DFT results

Within DFT-r2SCAN, thallium(I) hexafluoroarsenate (TlAsF6) (R-3, No. 148) (-3% biaxial strain in the (11-20) plane) (remark: without LO-TO splitting) is found to have a top optical phonon of 673 cm⁻¹. Within DFT-PBEsol, Mg6SSe2Te3 (Pm, No. 6) (+1.2% biaxial strain in the (100) plane) is found to have a theoretical band gap of 1.90 eV. Within PBEsol+U, ZrMn2CdO6 (R3, No. 146) is found to have a net moment of 0.80 μB per atom. IrTeCl (P3m1, No. 156) was studied in DFT (LDA), where its hole mass (harmonic mean over directions) equals 0.959 m_e. Sr2GeSe4 (Ama2, No. 40) was studied in DFT-r2SCAN, where its lowest optical phonon at the zone centre (negative if imaginary) equals 32.20 cm⁻¹, its mean electronic relative permittivity equals 5.408 and its long-wavelength refractive index (mean over directions) equals 2.325. LaP2O4I (P4/mmm, No. 123) was studied in mBEEF (remark: doubtful: it relaxed to a cell whose proportions differ from the given one's by over 8%), where its density of states within about 0.2 eV of the Fermi level equals 0.370 states/eV per atom. Within DFT-r2SCAN, Al4In2AsP3Sb2 (C2, No. 5) is found to have a lowest optical phonon at the zone centre (negative if imaginary) of 56.88 cm⁻¹. Within optB88-vdW, CuZn2Ga (Pmm2) is found to have a volume of 14.7 Å³ per atom.